Simulation summary

Q: What does HSE06 on r²SCAN geometries give for interstitial boron at an a-type threading edge dislocation (TED) in silicon carbide (space group P6<sub>3</sub>mc, no. 186) (4H polytype, Burgers vector 1/3⟨11-20⟩, line along [0001], glide plane (1-100), lowest core structure found, one defect per 10.1 Å of line) (remark: not checked against measurements)?
A: The thermodynamically stable defect charge state at the core, midgap Fermi level is 0.00 e, the stable q (bulk site, E<sub>F</sub> − E<sub>V</sub> = E<sub>g</sub>/2) is 1 e, the +1/0 charge-state transition energy at the dislocation core, referenced to the bulk valence band edge is 1.42 eV, the 0/-1 charge-state transition energy at the dislocation core, referenced to the bulk valence band edge is 1.68 eV, the +3/+2 charge-state transition energy in the bulk crystal, away from the dislocation, referenced to the bulk valence band edge is 0.96 eV and the +2/+1 charge-state transition energy in the bulk crystal, away from the dislocation, referenced to the bulk valence band edge is 1.50 eV.

Q: What does HSE06 on r²SCAN geometries give for the P vacancy at the perfect screw dislocation in InP (space group F-43m) (Burgers vector 1/2⟨110⟩, line along ⟨110⟩, core structure: glide set, reconstructed with a double period, one defect per 16.7 Å of line) (remark: not checked against measurements)?
A: The thermodynamically stable defect charge state at the core, midgap Fermi level is 1 e, the stable q (bulk site, E<sub>F</sub> − E<sub>V</sub> = E<sub>g</sub>/2) is 1 e, the +1/-1 charge-state transition energy at the dislocation core, referenced to the bulk valence band edge is 0.93 eV, the +3/+1 charge-state transition energy in the bulk crystal, away from the dislocation, referenced to the bulk valence band edge is 0.28 eV and the +1/-1 charge-state transition energy in the bulk crystal, away from the dislocation, referenced to the bulk valence band edge is 1.07 eV.